Calculated properties

Tl2VF6 [No. 225] (-0.8% uniaxial strain along [111]) was studied in optB88-vdW, where its DOS spin polarization near EF equals 100 % and its max. atomic spin moment ms equals 0.954 μ_B.
Within DFT-r2SCAN, ordered Sr0.5Ca0.5Cd [No. 38] is found to have a formation energy from the elements of -0.32 eV/atom.
Within DFT-HSE06, Mo2NbSb [No. 131] is found to have a density of states within about 0.2 eV of the Fermi energy of 0.460 states/eV per atom.
Mo4Pt3Cu [Cmm2] (on the lattice of Mo4Pt3Ag) was studied in DFT-HSE06, where its density of states within about 0.2 eV of the Fermi energy equals 0.466 states/eV per atom.
Ta2NbMo3 [No. 166] (on the lattice of Hf2NbMo3) was studied in HSEsol+SOC, where its density of states within about 0.2 eV of the Fermi energy equals 0.524 states/eV per atom.
In3Al2AsSb4 [R3m] was studied in SevenNet-l3i5 (machine-learned potential), where its G_Hill equals 15.61 GPa, its VRH Young's modulus equals 41.76 GPa, its single-crystal elastic constant C11 equals 65.96 GPa, its single-crystal elastic constant C12 equals 32.54 GPa, its single-crystal elastic constant C13 equals 29.12 GPa and its single-crystal elastic constant C33 equals 72.62 GPa.
ordered Ba0.5Sr0.5NbO3 [No. 225] was studied in DFT-PBEsol, where its density of states within about 0.4 eV of the Fermi energy equals 0.241 states/eV per atom, its G_Hill equals 93.10 GPa, its VRH Young's modulus equals 239.8 GPa, its maximum zone-centre phonon frequency ω_max of the modelled cell equals 737.0 cm^-1, its Hill-averaged Poisson ratio equals 0.288 and its speed of sound (longitudinal, polycrystalline) equals 7.017 km s⁻¹.
Within DFT-r2SCAN, ordered InP0.4As0.6 [No. 44] is found to have a formation energy from the elements of -0.38 eV/atom.